Computed values

| Crystal | Symmetry | System | Theory | Principal ¹⁴N hyperfine value (smallest in size) [MHz] | Principal ¹⁴N hyperfine value (middle in size) [MHz] | Principal ¹⁴N hyperfine value (largest in size) [MHz] | Core-polarization part of the isotropic ¹⁴N hyperfine coupling [MHz] |
|---|---|---|---|---|---|---|---|
| β-Si3N4 | P63/m | C on N's site next to a vacancy of N, charge -1, spin 1/2, on the N site with 3 Si at a mean 1.73 Å and the N site with 3 Si at a mean 1.74 Å, about Cs symmetry, nucleus: N with 3 Si at 1.72 to 1.77 Å, 1.77 Å from the atom with the most spin | DFT-HSE06 | 28.8 | 29.2 | 40.4 | -3.22 |